[r²SCAN+rVV10] tetragonal Li2SrSiTe4 (I-42m): hole mass (in the ab plane) = 0.41 m_e, hole mass (along c) = 0.90 m_e
[r²SCAN+rVV10] tetragonal Cs2PbIBrCl2 (I4mm): hole mass (in the ab plane) = 0.32 m_e
[r²SCAN] CaTiSi2O7 (C2): hole mass (at 6° from [10−1]) = 1.6 m_e, hole mass (at 16° from [101]) = 4.6 m_e, hole mass (along b) = 7.7 m_e
[r²SCAN+U+rVV10] orthorhombic K5CrCl8 (Cmmm): hole mass (along c) = 7.7 m_e, hole mass (along a) = 39 m_e
[r²SCAN] orthorhombic CaCu2O4 (Pmna): hole mass (along a) = 2.0 m_e, hole mass (along b) = 3.1 m_e, hole mass (along c) = 38 m_e
[r²SCAN+rVV10] ZrF4·3H2O (P-1): hole mass (at 18° from [101]) = 24 m_e, hole mass (at 17° from [10−1]) = 29 m_e
[r²SCAN] NaLi2CuS2 (Ibam): hole mass (along c) = 0.82 m_e, hole mass (along b) = 2.1 m_e, hole mass (along a) = 2.7 m_e
[r²SCAN+U] monoclinic Na3Sc3MoO8 (C2/m): hole mass (at 5° from a) = 29 m_e, hole mass (along b) = 33 m_e
[r²SCAN] tetragonal LiHgPO4 (P-42_1m): hole mass (in the ab plane) = 1.2 m_e
[r²SCAN] La2BeGa2O7 (P-421m): hole mass (in the ab plane) = 5.4 m_e, hole mass (along c) = 8.4 m_e
[r²SCAN+rVV10] monoclinic Cs3TlCe2Te6 (C2/m): hole mass (at 13° from a) = 1.8 m_e, hole mass (along b) = 2.6 m_e, hole mass (at 13° from the normal to the ab plane) = 13 m_e
[r²SCAN+rVV10] triclinic C13H20Br2N4Ni (P-1): hole mass (at 6° from [1−10]) = 6.2 m_e, hole mass (at 9° from [110]) = 34 m_e, hole mass (at 9° from the normal to the ab plane) = 49 m_e
[r²SCAN] Rb2Li2ZrS4 (C2/m): hole mass (along b) = 0.45 m_e, hole mass (along a) = 1.4 m_e
[r²SCAN+rVV10] RbNa(NH2)2 (Pnma): hole mass (along b) = 0.86 m_e, hole mass (along c) = 9.9 m_e, hole mass (along a) = 17 m_e
[r²SCAN+rVV10] monoclinic SrCI (C2/m): hole mass (at 24° from a) = 0.73 m_e, hole mass (along b) = 1.8 m_e, hole mass (at 11° from [10−1]) = 3.2 m_e
[r²SCAN+rVV10] orthorhombic RbCuPu2Se4 (Cmcm): hole mass (along c) = 1.1 m_e, hole mass (along a) = 1.5 m_e
[r²SCAN+rVV10] monoclinic Na2Ca3Cl8 (C2/m): hole mass (at 19° from the normal to the bc plane) = 2.0 m_e, hole mass (along b) = 9.0 m_e, hole mass (at 19° from c) = 15 m_e
[r²SCAN+rVV10] Ba2CeAg2Se5 (C2/m): hole mass (along b) = 0.49 m_e, hole mass (at 9° from a) = 1.4 m_e, hole mass (at 9° from the normal to the ab plane) = 4.5 m_e
[r²SCAN] RaCa2MgSi2O8 (P-3): hole mass (in the ab plane) = 5.9 m_e, hole mass (along c) = 2.2 m_e
[r²SCAN+rVV10] tetragonal Cs4AuICl2 (I4/mmm): hole mass (in the ab plane) = 0.79 m_e, hole mass (along c) = 3.3 m_e
[r²SCAN+rVV10] triclinic C4H16N10O6Se (P-1): hole mass (at 3° from b) = 2.0 m_e, hole mass (at 10° from a) = 4.5 m_e
[r²SCAN+U] monoclinic Li4MnV3(PO4)4 (Pm): hole mass (along b) = 5.0 m_e
[r²SCAN+U] orthorhombic BaMoO3 (C222_1): hole mass (along a) = 1.3 m_e, hole mass (along c) = 8.5 m_e, hole mass (along b) = 12 m_e
[r²SCAN+U] Tl3Cd2NiF9 (P-3m1): hole mass (in the ab plane) = 2.6 m_e, hole mass (along c) = 3.6 m_e